DFT results

With rev-vdW-DF2, we obtain for Ga2 Te5 [C2/c] (remark: doubtful: it includes the strain energy of another functional's geometry) a ΔH_f of -0.20 eV/atom.
Calculations on Bi3 S2 Te2 [C2/m] with DFT-r2SCAN yield a ΔH_f of -0.20 eV/atom.